Computed values

At the HSE06@PBE level, Ba₃B₂As₄ in No. 19 (at 2 gigapascals) shows a calculated band gap Eg of 1.69 eV.
At the PBEsol level, monoclinic tungsten(VI) oxide in No. 14 (uniaxially strained by -2% along [010]) shows a calculated band gap Eg of 1.46 eV. Experiment gives unstrained WO3 (P21/c) a band gap of 2.6 eV (bulk).
According to HSE06@PBE, cubic CsPbCl3 in Pm-3m (+1.6% biaxial strain in the (001) plane) has a calculated band gap Eg of 2.85 eV.
According to PBE0@PBE, Na2MoO4 in Fd-3m (-0.75% biaxial strain in the (111) plane) has a calculated band gap Eg of 6.91 eV. Experiment gives unstrained Na2MoO4 (Fd-3m) an optical gap of 4.57 eV (absorption edge from [F(R)hv]^2 plot, UV-Vis diffuse reflectance).
According to PBE, LAO (LaAlO₃) in No. 8 has a calculated band gap Eg of 2.99 eV. Experimentally, LaAlO3 (amorphous) has a band gap of 5.6 eV.
According to HSE06, SnZnO₂ in No. 12 has a calculated band gap Eg of 1.44 eV.
At the HSE06 level, Sn₂ZrTiO₆ in No. 99 shows a calculated band gap Eg of 2.00 eV.
At the WC level, RuCo3Cu2 in Pmmm shows a calculated band gap Eg of 0.00 eV.